Task: estimate the r²SCAN result for AgIn₂ in #194.
Answer: bulk resistivity × MFP, c direction 14.55 10⁻¹⁶ Ω m²